## Mo (Im$\bar{3}$m), pair of substitutional Ru and S atoms on the Mo sublattice, 2.44 Å pair in a 108-site cell, parent sites 2.73 Å apart, 3 host atoms common to both first shells
r2SCAN meta-GGA results
remark: this method missed its lab check on indium's pairs in Cu and Ag
binding energy of the complex (positive if association is favoured): 0.359 eV